Computed values

When GaHMgNi2 (P4/mmm) is calculated with r²SCAN, the magnetization M is 0.0 Bohr magnetons per atom. When LiNa2Pt3 (P63/mmc) is calculated with r²SCAN, the magnetization M is 0.0 Bohr magnetons per atom. When rhombohedral I3Sb (R-3) is calculated with rev-vdW-DF2, the magnetization M is 0.0 Bohr magnetons per atom. When CuPuO2(OH)4·2H2O (P1) is calculated with r2SCAN+rVV10, the magnetization M is 0.0 Bohr magnetons per atom.